{"compound": "Li2CdThTe4", "space_group": "P2/m, No. 10", "method": "r²SCAN", "mean distance from the Cd site to its 6 nearest neighbours [Å]": 3.085}
{"compound": "Cd3Nb2O8", "space_group": "C2/m, No. 12", "method": "r²SCAN", "mean distance from the Cd site to its 6 nearest neighbours [Å]": 2.307}
{"compound": "Cu2CdSiO4", "space_group": "C2/m, No. 12", "method": "r²SCAN", "mean distance from the Cd site to its 6 nearest neighbours [Å]": 2.280}
{"compound": "Li2CdI4", "space_group": "C2/m", "method": "HSE", "mean distance from the Cd site to its 6 nearest neighbours [Å]": 3.026}
{"compound": "Sr2RuCdO6", "space_group": "C2/m, No. 12", "method": "r²SCAN", "mean distance from the Cd site to its 6 nearest neighbours [Å]": 2.246}
{"compound": "Sr2CdPbTe4", "space_group": "P2/m, No. 10", "method": "r²SCAN", "mean distance from the Cd site to its 6 nearest neighbours [Å]": 3.149}
{"compound": "ordered CdS0.4Se0.2Te0.4", "space_group": "C2/m, No. 12", "method": "r²SCAN", "mean distance from the Cd site to its 6 nearest neighbours [Å]": 2.892}
{"compound": "Cd6STe5", "space_group": "C2/m, No. 12", "method": "GGA-PBEsol", "mean distance from the Cd site to its 6 nearest neighbours [Å]": 2.957}
{"compound": "BaSrCdTeO6", "space_group": "Cm, No. 8", "method": "GGA-PBEsol", "mean distance from the Cd site to its 6 nearest neighbours [Å]": 2.258}